ZrPt2S3Se3 (space group P3m1), As substituting for Se (site 2 of 3), 1 in 12
functional: r2SCAN+rVV10
substitution energy: 0.63 eV